Simulation summary

r2SCAN gives MnPd4 in I4/m, tetragonal a highest spin moment in any atom-centred sphere of 4.21 Bohr magnetons.
r2SCAN predicts that Sc4Ag3Ga2 in C2/m, monoclinic has an ω_p of 3.10 eV, a root mean square (RMS) electron velocity on the Fermi surface of 3.26 ×10⁵ m/s, a figure of merit ρ_0λ of 17.8 ×10⁻¹⁶ Ω m², a smallest intraband plasma frequency of 2.67 eV, a largest principal value of ω_p of 3.78 eV and a best-axis ρλ of 12.1 ×10⁻¹⁶ Ω m².
r2SCAN+U gives Rb2NpO2Br4 in C2/m, monoclinic an O quadrupolar coupling magnitude of 0.910 MHz, a frequency of the uppermost O NQR line of 0.273 MHz, a V_zz at the Br nucleus of 12.0 ×10²¹ V/m², a η of the EFG at Br of 0.97, a Br quadrupolar coupling magnitude of 89.6 MHz and a frequency of the uppermost Br NQR line of 51.3 MHz.
r2SCAN+SOC gives CaCuScSe3 in P2_1/m, monoclinic an energy separation of the spin-split valence bands of 0.00 meV, a VB spin-splitting coefficient α of 0.00 eV Å, a CB spin splitting of 0.00 meV and a conduction-band spin-splitting coefficient α of 0.00 eV Å.
r2SCAN predicts that Hf6RuSi2 in P-62m, hexagonal has an unscreened free-carrier plasma energy ħω_p of 3.52 eV, a smallest principal value of unscreened ħω_p of 2.61 eV, a lowest bulk plasmon energy of 18.31 eV, a plasmonic figure of merit −ε′/ε″ at 633 nm of 0.03, a solar energy absorption of an opaque layer of 42 % and a visible light transmission (VLT) through a 10 nm film of 26 %.
r2SCAN+U gives Li3MnAsO6 in C2 an electron effective mass m* of 9.40 mₑ.
HSE06 gives Cs3K3HgCl8 in R-3m, rhombohedral a calculated smallest valence-to-conduction band separation at the same k-point of 4.15 eV, a calculated band gap with SOC of 4.09 eV and a calculated smallest direct gap including spin–orbit coupling (SOC) of 4.12 eV.
r2SCAN predicts that EuAuIn2 in Cmcm, orthorhombic has a Eu 5d electron count per atom (filled states) of 1.7, a band center ε_5d − E_F of occupied Eu states of -2.97 eV, a Eu 4f electron count per atom (filled states) of 6.9, a band center ε_4f − E_F of occupied Eu states of -0.32 eV, an Au 5d electron count per atom (filled states) of 9.5 and a band center ε_5d − E_F of occupied Au states of -4.99 eV.
r2SCAN+rVV10 predicts that Sr2PuS4 in Pbam, orthorhombic has an electron density-of-states effective mass of 2.7 mₑ, a 300 K effective density of conduction-band states N_C of 1.1e+20 per cm³, a gap to the next-higher conduction band in the same spin channel of 0.00 eV, an energy offset to the CBM of the other spin channel of 1.34 eV, a m_h of 2.7 mₑ and a m_h* (DOS) of 1.7 mₑ.
r2SCAN predicts that ZrNi2Pd in P4/mmm, tetragonal has a Zr 4d electron count per atom (filled states) of 3.1, a band center ε_4d − E_F of occupied Zr states of -3.92 eV, a Ni 3d electron count per atom (filled states) of 8.9, a band center ε_3d − E_F of occupied Ni states of -2.62 eV, a Pd 4d electron count per atom (filled states) of 9.2 and a band center ε_4d − E_F of occupied Pd states of -4.69 eV.
r2SCAN gives SrLaPd2In4 in Amm2, orthorhombic a ΔH_f of -0.73 eV per atom.
r2SCAN predicts that La2NiGa3 in Fmmm, orthorhombic has an abs. cross section per particle volume (small sphere in water, 400–700 nm) of 22 μm²/μm³ and an abs. cross section per particle volume (small sphere in water, 700–1350 nm) of 7.7 μm²/μm³.
r2SCAN gives Ca2HoSbO6 in R3, rhombohedral an average volume per atom of 13.4 Å3/atom.
r2SCAN gives Mg2PtCu in P4/mmm, tetragonal a Re ε_r at 633 nm wavelength of -14 and an ε_2 at 633 nm of 15.
r2SCAN predicts that Au6InO8Cl in Fm-3m, cubic has a CIELAB lightness L* of 48, a CIELAB a* (+ red, − green) of 2, a CIE b* of -20 and a CIE 1976 a,b chroma of 20.
r2SCAN predicts that HfGa2 in I4_1/amd, tetragonal has an average QTAIM charge of Hf of 1.25 e and an average QTAIM charge of Ga of -0.63 e.
r2SCAN predicts that YCuIn in Pmma, orthorhombic has a N(E_F) of 0.49 per eV per atom.
r2SCAN+rVV10 gives CrSiTe4 in C2/m, monoclinic a N(E_F) of 0.28 per eV per atom.
r2SCAN gives Ag4ScF7 in C2/m, monoclinic a ΔH_f of -2.14 eV per atom.
r2SCAN gives Nb5ZnSn3 in P6_3/mcm, hexagonal an average QTAIM charge of Nb of 0.69 e, an average QTAIM charge of Zn of -0.70 e and an average QTAIM charge of Sn of -0.92 e.
r2SCAN predicts that Rb2Li2HfS4 in C2/m, monoclinic has a calculated band gap of 1.88 eV.
r2SCAN+rVV10 gives C4H6LiN3O6 in P-1 a ΔH_f of -0.84 eV per atom.
r2SCAN+rVV10 predicts that C10H6CuN4NiS4 in P42/mmc has a Ni quadrupolar coupling magnitude of 64.6 MHz, a frequency of the uppermost Ni NQR line of 32.6 MHz, a V_zz at the N nucleus of -4.74 ×10²¹ V/m², a η of the EFG at N of 0.27, a N quadrupolar coupling magnitude of 2.34 MHz and a frequency of the uppermost N NQR line of 1.92 MHz.
r2SCAN gives TmIrGe in Pnma, orthorhombic an interband ε_2 at 0.5 eV of 22, an interband ε_2 at 0.75 eV of 25, an interband ε_2 at 1 eV of 22, an interband ε_2 at 1.25 eV of 22, an interband ε_2 at 1.5 eV of 19 and an interband ε_2 at 2 eV of 13.